Compound	Symmetry	Case	Functional	Remark	Result
TiRh₂	Cmmm, No. 65	biaxially strained by +1% in the (001) plane	HSE06	-	lowest zone-center optical phonon frequency (negative if imaginary) 97.26 cm-1
La₄Au₃Li	P4/mmm, No. 123	-	vdW-DF3-opt1	-	volume 26.5 A^3/atom
Nb3Au	Pm-3n	-	PBEsol+DMFT	-	maximum long-time d-shell magnetic moment in the paramagnetic phase 0.219 μ_B; max. instantaneous d moment 1.758 μ_B; quasiparticle mass renormalisation 1.166
RbCaSbCl₆	P312, No. 149	-	HISS+SOC	-	computed bandgap energy 4.48 eV
Ba₃ZrSn₂O₉	P3̄m1, No. 164	-	optB88-vdW	doubtful: it includes the strain energy of another functional's geometry	ΔEf -2.91 eV atom⁻¹
Cs₃NaTe	Pm3̄m, No. 221	-	SOGGA	-	VRH shear modulus G 3.10 GPa; E_VRH 8.03 GPa; C11 17.40 GPa; C12 1.08 GPa; C44 1.40 GPa
Ti₃Pb	P6₃/mmc, No. 194	-	optB88-vdW	-	ΔEf -0.04 eV atom⁻¹
ZrAuCuIn	F-43m	-	HSE03	-	D(E) averaged from about 0.2 eV below to about 0.2 eV above EF 0.333 states/eV per atom; average vF 7.076 10⁵ m/s; VRH shear modulus G 39.04 GPa; E_VRH 106.3 GPa; C11 151.3 GPa; C12 116.5 GPa
Pt₂ZrTiS₄Se₄	C2/m, No. 12	using the Hf₂ZrTiS₄Se₄ cell parameters	HSE06+D3(BJ)	-	computed bandgap energy 0.79 eV
Rb2PBr5	I4mm	-	BLYP+D3(BJ)	-	ΔEf -1.55 eV atom⁻¹
RbLiZn₃O₄	Cm, No. 8	-	r2SCAN	-	reciprocal of the direction-averaged inverse hole effective mass 1.018 m0
W₂IrCu	Fmmm, No. 69	-	LDA	-	D(E) averaged from about 0.4 eV below to about 0.4 eV above EF 0.917 states/eV per atom
BaHfV₂O₈	P3̄m1, No. 164	biaxially strained by -1% in the (101̄0) plane	r2SCAN	without LO-TO splitting	highest-frequency Γ mode without LO–TO splitting 993 cm-1
TaAg₂Cu₃	P4mm, No. 99	at a pressure of 16 GPa	PBEsol	-	volume 13.0 A^3/atom
RbCl2	I4/mmm	-	r2SCAN	without LO-TO splitting	highest-frequency Γ mode without LO–TO splitting 356 cm-1
TiSnSeTe₃	P3m1, No. 156	-	r2SCAN	doubtful: it includes the strain energy of another functional's geometry	ΔEf -0.36 eV atom⁻¹
Ni₂S	Cmcm, No. 63	-	HSE06	-	D(E) averaged from about 0.2 eV below to about 0.2 eV above EF 0.490 states/eV per atom
MoSi2-type Au₂Al	I4/mmm, No. 139	biaxially strained by +2% in the (110) plane	HSE06	-	D(E) averaged from about 0.2 eV below to about 0.2 eV above EF 0.199 states/eV per atom; average vF 13.34 10⁵ m/s; average of the two in-plane principal stresses (tension taken as positive) 2.171 GPa
Al₄GeSiO₁₀	Amm2, No. 38	-	HSE06	-	computed bandgap energy 6.42 eV
Hf₄GaGeC₂	P6̄m2, No. 187	-	PET-OMat-S (machine-learned potential)	-	incompressibility 139 GPa
KNa2RbAg2Bi2	Pm	-	PBEsol	doubtful	static dielectric constant ε0 18.3
AgAlC₄P₂N₂	Cmm2, No. 35	-	r2SCAN	-	reciprocal of the direction-averaged inverse hole effective mass 2.213 m0
Mg2SiO4	Cmc21	-1.2% biaxial strain in the (001) plane	MS0	-	strain energy 3.461 meV atom⁻¹; average of the two in-plane principal stresses (tension taken as positive) -4.995 GPa
CaC2-type barium peroxide	-	+0.75% uniaxial strain parallel to [110]	PBEsol	-	lowest zone-center optical phonon frequency (negative if imaginary) 145.7 cm-1